Compound  Functional  Remark  Transition-state Zr–N bond length for the bond being broken [Å]  r(N···H) of the newly forming bond in the transition structure [Å]  Magnitude of the TS imaginary frequency with the slab atoms held fixed [cm-1]  Bader charge on the adsorbate in the transition state (net) [e]  ZPVE correction to the forward barrier height [eV]
reaction Zr(N(CH3)2)2* + H* → Zr(N(CH3)2)* + HN(CH3)2* on Si-terminated ZrSi2(021) (axes c < a < b)  rev-vdW-DF2  the saddle is only one stage's, and another may be higher; DFT didn't follow the whole path  2.29  1.50  899  0.52  -0.04